Calculated properties

| compound | symmetry | case | theory | remark | result |
|---|---|---|---|---|---|
| ordered Hf₀.₅Zr₀.₅O₂ | Pc, No. 7 | gallium-for-hafnium substitution next to a titanium-for-hafnium substitution, polar orthorhombic phase, Hf and Zr in alternate (001) planes, charge 0, spin 1/2, about C1 symmetry, nucleus: O with 1 Hf at 2.10 Å, 1 O at 2.17 Å, 1 Ti at 2.17 Å and 1 Zr at 2.22 Å, 2.17 Å from the atom with the most spin | HSE | a lower, rearranged state exists | ¹⁷O A_iso -74.6 MHz; ¹⁷O dipolar hyperfine coupling T (A∥ = a_iso + 2T) -75.5 MHz; ¹⁷O nuclear quadrupole coupling e²Qq/h -6.60 MHz; quadrupole asymmetry parameter 0.08; Voronoi spin population of the atom 0.469 electrons; integrated s spin density inside the atomic PAW sphere 0.012 electrons |
| Si(111)-2×2, clean, adatom-terminated | - | reaction SiCl4(g) → SiCl3* + Cl* (dissociative adsorption; SiCl3 goes to the Si rest atom and Cl to the Si adatom) at an adatom and the nearest rest atom (bare Si and bare Si), cell area 1.54 nm² | transition-state theory on HSE06-D3(BJ)//r2SCAN+rVV10 | r2SCAN+rVV10 missed its lab check on barriers; the saddle may be that of another motion | log10 of the first-order rate constant in s⁻¹ for barrier crossing from the adsorbed state at 800 °C 10.4; log10 of the first-order rate constant in s⁻¹ for barrier crossing from the adsorbed state at 1000 °C 10.6 |
| indium zinc oxide (amorphous, 5 In per 1 Zn) | - | O atom (bonded to 3 In; 3.42 Å from the defect) at an O vacancy holding two H (charge 0; as two H on metals; the missing O was bonded to 3 In; nearest metals In at 1.8 Å, In at 2.2 Å, In at 2.3 Å, In at 3.1 Å and In at 3.3 Å) | r²SCAN | not checked against measurements; a learned potential made the glass; includes a lasting rearrangement of the glass; with the core hole its sign may differ | O 1s binding energy shift in the initial-state approximation, relative to the O mean in the pristine film -0.47 eV; initial-state oxygen 1s core-electron binding energy minus that of the same atom without the defect -0.03 eV |
| m-ZrO₂ | - | niobium-for-zirconium substitution next to the oxygen self-interstitial, charge 0, spin 1/2, about C1 symmetry, nucleus: O with 3 Zr at 2.06 to 2.12 Å, 4.41 Å from the atom with the most spin | r2SCAN on HSE06 geometries | this charge is never the stable one; in a test radical the isotropic part was over 25% off the all-electron value | ¹⁷O A_iso -6.94 MHz; ¹⁷O dipolar hyperfine coupling T (A∥ = a_iso + 2T) -3.78 MHz |
| hydroxylated α-Al2O3(0001), with 15.3 bridging OH per nm² | - | band of the bend of OH bonded to two Al (the 3rd highest in wavenumber of 4 such; one mode per cell) at the reacting site after the step O-SiMe3* + AlMe3 → O-AlMe2* + SiMe4 (earlier: SiMe3(NMe2) binds at O-H and loses NMe2 as HNMe2), 1.4 nm² cell | rev-vdW-DF2 | such values missed their lab check in r2SCAN+rVV10; the product may have lower forms; less sure, as it couples to atoms that were held | harmonic wavenumber 792 cm^-1 |
| gaseous GaCl2(NiPr2) | - | name: dichloro(diisopropylamido)gallium | binary-encounter-Bethe (BEB) theory on Hartree-Fock orbitals with an ωB97M-V threshold | this method missed its lab check | maximum of the total ionization cross section σ_ion(E) for electron collisions 25.8 Å² |
| TiSi | Pnma | Sc migration by the vacancy mechanism, on Ti's site, paired with a vacancy of Ti, axes b < c < a | PBEsol on r2SCAN geometries | not checked against measurements | Eb(solute–vacancy), with Eb > 0 for attraction 0.01 eV |
| outdiffusion of boron at the ZrSi₂(021) surface with Si termination | - | cell axes with c < a < b, B density 1.6 nm⁻², from the best site ≤ 2.58 Å beneath the surface to the best surface site | rev-vdW-DF2 + harmonic transition-state theory | not checked against measurements; metastable, as a structure with a displaced host atom lies lower; the saddle leads to a state with a displaced host atom | common logarithm of the first-order rate constant (s⁻¹) at 200 °C 8.9; common logarithm of the first-order rate constant (s⁻¹) at 300 °C 9.6; common logarithm of the first-order rate constant (s⁻¹) at 400 °C 10.1 |
| gallium zinc oxide (amorphous, 1 Ga per 2 Zn) | - | O atom (bonded to 1 Ga and 2 Zn; to 1 Ga and 3 Zn without the defect; 3.20 Å from the defect) at an O vacancy holding one H (charge +1; as H on metal; the missing O was bonded to 4 Zn; nearest metals Zn at 1.7 Å, Zn at 1.9 Å, Zn at 2.1 Å, Zn at 2.4 Å and Zn at 3.4 Å) | HSE06 on r2SCAN geometries | such values missed their lab check; a learned potential made the glass | ¹⁷O QCC (C_Q) 4.99 MHz |
| F-terminated α-cristobalite SiO₂(101) (4.9 F/nm²) | - | surface Si atom (bonded to 3 O, and to N of the adsorbate; 1.8 Å below the adsorbate-free surface's top heavy atom) beside reacted Zr(NMe2)4 (split into C6H18FN3Zr (with F from the slab, on O and Si) and C2H6N (on Si)), surface concentration Γ = 0.61 nm⁻² | r2SCAN on r2SCAN+rVV10 geometries | other products may be lower | ground-state QTAIM charge of Si 3.19 e; net Bader charge of the core-ionized silicon atom, core-hole charge included 3.38 e |
| Nb monomer on Cu(100) | - | - | RPBE | the same calculation in r2SCAN+rVV10 missed its lab check on metal adatoms | adatom binding energy relative to the free atom (negative = bound) -3.222 eV |
| AlN(101̄0) with 1 ML OH atop surface Al and 1 ML H atop surface N (one per site) | - | band of the Si-O stretch of O bonded to Al and Si (mixed with the Al-O stretch of O bonded to Al and Si; one mode per cell) at the reacting site after the step O-H* + SiMe3(NMe2) → O-SiMe3* + HNMe2, 0.9 nm² surface cell | r2SCAN+rVV10 | the product may have lower forms | mean bond distance of the stretching bonds 1.641 Å; k∥ (Cartesian, interatomic, along the bond) 24.7 eV/Å²; portion of the band attributable to the stated motion 60 % |